Simulation summary

Si4O5N2 on a Si(001) substrate, Si dangling bond (backed by three Si, a model of the Pb1 centre) with added O near the interface, 1.1 Å into the Si from interface 2 by r2SCAN (remark: one site in one model; the site was built around H, so may be tight; a lower structure may be missing; the passivant also bonds to other atoms; a nearby site is lower; a lower state of another sort isn't counted; includes a wider rearrangement of the stack; not checked against measurements) -> binding energy (positive if bound) relative to a free O atom (charge +1 before and after) 5.01 eV, binding energy (positive if bound) relative to a free O atom (charge 0 before and after) 4.95 eV